Simulation summary

Formula, Space group, Case, Theory, Remark, Result
Sc2O3, R-3c, "neutral O vacancy, 40-atom cell, O-rich", GGA-PBE, doubtful: it includes the strain energy of another functional's geometry, defect formation energy 6.5 eV
CaSr₃Si₈, "C222, No. 21", -, PET-OMAD-S (machine-learned potential), -, transverse speed of sound in a polycrystal 3.374 km/s; elastic Debye temperature 399.8 K
Ti₂AlCuO₆, "R3, No. 146", -, GW (G₀W₀@PBEsol), -, calculated band gap 1.9 eV
HgSiCSe, "R3m, No. 160", "nanosheet, 1-layer slab", PBE+rVV10L, -, work function 4.1 eV